First-principles data

When double perovskite strontium aluminum tantalate [Fm-3m] is calculated with G0W0@r²SCAN (with r²SCAN's spin-orbit coupling added), the computed least direct gap by G0W0 with spin-orbit coupling is 5.87 eV and the computed excess of the least direct gap over the band gap by G0W0 with spin-orbit coupling is 0.00 eV.

We ran PBE0 on CaLaBiO2F4 [I4mm] and found that its computed least direct gap is 5.97 eV, its density is 6.05 g/cm³ and its energy above competing phases is 26 meV/atom.

We ran G0W0@r²SCAN on orthorhombic Ba3AlO3NH2 [Pnma] and found that its computed band gap by G0W0 is 5.31 eV.

We ran DFT-r2SCAN on hexagonal CrAl3C3 [P63/mmc] and found that its formation energy is -0.12 eV/atom.

When L21 LaCu2In is calculated with DFT-PBEsol, the formation energy is -0.26 eV/atom.

We ran DFT-r2SCAN on hexagonal Ba3Si4C6 [P6/mmm] and found that its magnetic moment is 0.00 μB/atom.

We ran r²SCAN+rVV10 on monoclinic GaTi6VO16 [Pm] and found that its computed band gap is 1.76 eV.

We ran DFT-r2SCAN on the (131) face of monoclinic Y6N5 [C2/m] and found that its adsorption energy of whole H2 in r2SCAN is -0.10 eV.